DFT results

self-trapped holes (a peroxide at charge +2) in amorphous InGaZnO4 (cooled at 3 K/ps), on atoms within a few Å of an O site at the top of the valence band, originally bonded to Ga at 1.86 Å, Zn at 2.01 Å, Ga at 2.08 Å, Zn at 2.16 Å, Fermi level at the conduction band minimum, against the perfect film
functional: HISS
remark: a learned potential made the glass; not checked against measurements, and a related check on crystals missed; a single hole may be bound too weakly; one site in one model; includes a lasting rearrangement of the glass
defect formation energy, q = +1: 2.42 eV

the gas-phase reaction BPh3 → BPh2 + Ph
functional: ωB97M-V//PBE0-D3(BJ)
remark: not checked against measurements
bond dissociation enthalpy at 298 K: 498.8 kJ mol⁻¹
reaction Gibbs free energy at 298 K and 1 bar: 434 kJ mol⁻¹
reaction Gibbs free energy at 500 K and 1 bar: 388 kJ mol⁻¹
reaction Gibbs free energy at 700 K and 1 bar: 343 kJ mol⁻¹

Mo(110) with half a monolayer of O adsorbed at three-fold hollows in a (2×1) pattern, Zr atom (bonded to 3 N and 5 C, and to 2 O of the surface) of intact adsorbed ZrCp(NMe2)3, 0.89 nm⁻² coverage
functional: r2SCAN+rVV10
remark: at best metastable, as a reacted form is lower
height h above the top non-H atom of the adsorbate-free slab: 1.8 Å

pristine RuAl(110), C atom (in C10H8Co; bonded to 2 C and Co, and to 2 Ru of the surface; one of 2 alike) of reacted CoCp2 (split into C10H8Co (on Ru) and 2 × H (on Ru)), 1.00 nm⁻² coverage
functional: PBEsol ΔSCF on r2SCAN+rVV10 geometries
remark: its lab check passed, but had no case like this; other products may be lower
C 1s binding energy (referenced to the Fermi level, calibrated to one measured line): 284.61 eV

single gas-phase pair of neutral Si and Co atoms, lowest state found, head-on (180° c.m. scattering), c.m. energies
functional: scalar-relativistic LDA
remark: not checked against measurements
classical turning point at 1 eV: 1.472 Å
classical turning point at 3 eV: 1.411 Å
classical turning point at 10 eV: 1.274 Å
classical turning point at 30 eV: 1.089 Å
classical turning point at 100 eV: 0.870 Å
classical turning point at 300 eV: 0.668 Å

CH2C(O)CHCCHCH* + O* → CH2C(O)CHCCHC* + OH* step on the (111) surface of Rh
functional: optB88-vdW//rev-vdW-DF2
remark: the same calculation in rev-vdW-DF2 missed its lab check
E_act vs. separately adsorbed reactants: 1.59 eV

aqueous conversion of [Zn(C6H5O3)(H2O)4]⁺ (octahedral, singlet, ligand bound by 1 carbonyl O and 1 phenolic O) to [Zn(C6H5O3)(H2O)2]⁺ (tetrahedral, singlet, ligand bound by 1 carbonyl O and 1 phenolic O), balanced by liquid water; ligand, in any protonation state: maltolate
functional: PBE0-D3(BJ)/SMD//B3LYP-D4 with no outer waters
remark: not checked against measurements
Gibbs energy change under standard-state conditions at 25 °C: 13.5 kJ mol⁻¹

aqueous etch step in which H2O, aided by H3PO4, breaks the Si-N bond of Si(OH)-NH at one corner of the silicon nitride model cage Si4(NH)6 with H on the other corners, 3 extra explicit H2O, [etchant] = 1 M, associative pathway
functional: ωB97M-V/SMD//B3LYP-D4
remark: this method missed its lab check
electronic energy of the entrance-channel complex relative to the separated-reactant asymptote: -81.6 kJ mol⁻¹
TS1 electronic energy relative to the free reactants (Si-O bond forms): -57.3 kJ mol⁻¹
relative electronic energy of the first intermediate (adduct, separated reactants = 0): -105.5 kJ mol⁻¹
relative electronic energy of TS2 (H transfer, separated reactants as zero): -67.0 kJ mol⁻¹
electronic energy of the second intermediate (adduct) relative to the isolated reactants: -111.7 kJ mol⁻¹
electronic energy of the third transition state (formation of the Si–O bond) with respect to the isolated reactants: -61.2 kJ mol⁻¹

clean Ru(0001) surface, reaction Ru(EtCp)2 → C14H17Ru* + H* (by C-H scission; Ru(EtCp)2 = bis(ethylcyclopentadienyl)ruthenium) at a full inhibitor layer of pentanenitrile (bound by BuCN → C5H8N* + ½ H2; 2.5 per nm²), in-plane cell area 1.57 nm²
functional: r2SCAN+rVV10
remark: not checked against measurements; an unconfirmed saddle
transition-state energy relative to the separated reactants: 0.05 eV
ETS − EIS, with the adsorbed state as initial state (IS): 1.00 eV
shift of the transition-state energy by the inhibitor, inhibited less uninhibited surface, each at its best site: 2.34 eV

clean Ge(100)-p(2×2) with buckled dimers, reaction Ge2H6 → GeH3* + GeH3*, in-plane cell area 1.28 nm²
functional: HSE06-D3(BJ)//r2SCAN+rVV10
remark: not checked against measurements; other bonds change too
E(adsorbed products) − E(separated reactants): -0.68 eV

elementary step CH3CH* + * → CH2CH* + H* on Ir(111)
functional: rev-vdW-DF2
remark: this method missed its lab check
forward activation barrier from the adsorbed reactant: 0.33 eV

Al in Fm-3m, #225, stretched along [100], otherwise unconstrained
functional: r²SCAN
effective elastic modulus of the slowest sound wave at tensile strain ε = 15%: 13.7 GPa
effective elastic modulus of the slowest sound wave at tensile strain ε = 17.5%: 8.2 GPa